{"formula": "4H-SiC", "sg": "P63mc", "case": "interstitial C, 4H polytype, charge 0, spin 1, about Cs symmetry, nucleus: Si with 4 C at 1.78 to 1.88 Å, 2.56 Å from the atom with the most spin", "xc": "HSE", "local spin population from Voronoi analysis [electrons]": 0.077, "s contribution to the site's PAW-sphere spin magnetisation [electrons]": 0.010, "PAW-sphere p spin population of the atom [electrons]": 0.016, "d contribution to the site's PAW-sphere spin magnetisation [electrons]": 0.025}
{"formula": "pristine Mo(110)", "case": "reaction Zr(NMe2)4 → C8H23N4Zr* + H* (by C-H scission; Zr(NMe2)4 = tetrakis(dimethylamido)zirconium), 1.12 nm² of surface per supercell", "xc": "r2SCAN+rVV10", "remark": "crowded by its periodic images", "qB(reacting Mo, TS) from Bader charge analysis [e]": 0.05, "qB(reacting C, TS) from Bader charge analysis [e]": 0.18, "qB(reacting H, TS) from Bader charge analysis [e]": -0.18}
{"formula": "zirconium-doped HfO2 in the polar Pca2_1 phase, Zr on 25% of cation sites", "case": "zero external stress, one Hf24Zr8O64 SQS supercell, one domain, index 1 for the long axis and 3 for the polar axis, pointing along P relative to fluorite", "xc": "GGA-PBEsol", "remark": "not checked against measurements", "elastic stiffness constant C11 [GPa]": 389, "elastic stiffness constant C22 [GPa]": 394, "elastic stiffness constant C33 [GPa]": 383, "elastic stiffness constant C23 [GPa]": 130, "elastic stiffness constant C13 [GPa]": 118, "elastic stiffness constant C12 [GPa]": 153}
{"formula": "a-InGaZnO (In:Ga:Zn = 2:1:2)", "case": "Ga atom (bonded to 5 O; to 4 O without the defect; 2.53 Å from the defect) at an O vacancy holding one H (charge -1; as H on metal; the missing O was bonded to 3 In; nearest metals In at 2.1 Å, In at 2.1 Å, In at 2.2 Å, Ga at 3.3 Å and In at 3.3 Å)", "xc": "HSE06 on r2SCAN geometries", "remark": "such values missed their lab check; a learned potential made the glass; metals trap two of the electrons, and in HSE06 such forms are almost never as stable as charge +1", "C_Q (e²qQ/h) of ⁷¹Ga [MHz]": 16.1}
{"formula": "InGaZnO4", "sg": "P2/m, #10", "case": "V_O–H_i pair, ordered cation arrangement, at the O site with 3 In and 1 Zn nearest neighbours, mean distance 2.12 Å, net magnetization 1 μB in charge state +2 and 0 μB in charge state +1, metastable structure in charge state +1", "xc": "r²SCAN", "remark": "one charge is never the lowest (negative U); the pair isn't bound at some charges; one vibration describes it poorly; from an extrapolated curve; such barriers missed their lab check, and real ones can be far lower", "hole capture barrier Eb (classical, CCD, initial charge state q = +1) [eV]": 0.00}
{"formula": "free pair of neutral carbon and neon atoms", "case": "lowest electronic state found, relative to the separated-atom limit", "xc": "scalar-relativistic CCSD(T)", "remark": "not checked against measurements", "interaction potential at an internuclear distance of 2.2 Å [eV]": 0.130, "interaction potential at an internuclear distance of 2.4 Å [eV]": 0.048}
{"formula": "gallium zinc oxide (amorphous, 1 Ga per 5 Zn)", "case": "Zn atom (bonded to 4 O; 2.39 Å from the defect) at interstitial H (charge +1; as a hydroxyl; nearest metals Zn at 2.4 Å, Zn at 2.6 Å, Zn at 2.6 Å, Zn at 3.0 Å and Ga at 3.0 Å)", "xc": "r²SCAN", "remark": "not checked against measurements; a learned potential made the glass; without the cell's charged background, about 0.2 eV higher per unit of positive charge; with the core hole its sign may differ", "Zn 1s binding energy shift without final-state effects, relative to the Zn average in the defect-free film [eV]": -0.04, "change in the atom's initial-state Zn 1s binding energy on introducing the defect [eV]": 0.49}
{"formula": "otherwise clean Si0.75Ge0.25(001)-2×1, strained to the lattice of Si (−1.0%)", "case": "reaction Cl* + H* → HCl(g) (recombinative desorption) at the two atoms of one dimer (Si-Cl and Si-H), 2.36 nm² cell", "xc": "RPBE//r2SCAN+rVV10", "remark": "r2SCAN+rVV10 missed its lab check on barriers; a lower path may exist; no saddle was found; one random arrangement of the alloy", "activation energy [eV]": 2.24}
{"formula": "MoOCl4/RuAl(110) adsorption system with a bare substrate", "case": "coverage 1.00 per nm², reacted: split into MoOCl3 (on Al and Ru) and Cl (on Al and Ru), 1 Mo-Cl bond opened", "xc": "rev-vdW-DF2", "remark": "the same calculation in r2SCAN+rVV10 missed its lab check; other products may be lower", "adsorption energy of the reacted state relative to the gas-phase molecule (negative if exothermic) [eV]": -4.67}
{"formula": "Ca5Pd6Ge6", "sg": "Im-3m, #229", "case": "structure optimized with r2SCAN", "xc": "HSE06 + Boltzmann transport with a constant mean free path", "remark": "the same calculation in r2SCAN missed its lab check; the mean Hall coefficient's sign depends on the scattering that is assumed", "Hall carrier concentration nH at 295 K (from the magnitude of the mean RH) [×10²² cm⁻³]": 1.53, "295 K Hall mobility per nm of MFP [cm²/Vs]": 1.92}
{"formula": "3-hexyne adsorbed on Ru(0001), with a quarter layer of O in hcp hollows (2×2)", "case": "0.99 intact molecules per nm²", "xc": "r2SCAN+rVV10", "remark": "not checked against measurements", "energy of adsorption, negative when adsorption is favorable [eV]": -3.28}
{"formula": "F_O in amorphous In-Ga-Zn-O (In:Ga:Zn = 2:1:3)", "case": "O site with d(O–Ga) = 1.87 Å and d(O–Zn) = 1.97, 2.02, 2.20 Å in the defect-free cell", "xc": "HSE06 (relaxed in HSE06)", "remark": "a learned potential made the glass; not checked against measurements; one site in one model; includes a lasting rearrangement of the glass", "(+/−) defect level below the bottom of the conduction band [eV]": -0.71}